DFT results

| Crystal | Space group | System | Method | Remark | Result |
|---|---|---|---|---|---|
| Zr-Cd-Tl compound ZrCdTl$_{6}$ | P4/mmm | (113) face | r²SCAN | perhaps lowered by a distortion | surface energy σ 0.42 J/m2 |
| holmium ruthenium boride HoRuB$_{2}$ | Pnma | - | isotropic Eliashberg theory in r²SCAN | - | r2SCAN-based critical temperature within the isotropic Migdal–Eliashberg formalism 21.7 K |
| MgPd3B | R-3c | - | r²SCAN | - | total magnetic moment per atom 0.00 μB/atom |
| strontium lutetium oxide Sr$_{3}$Lu$_{4}$O$_{9}$ | R32 | - | r²SCAN0 | - | cell volume per atom 15.2 Å3/atom |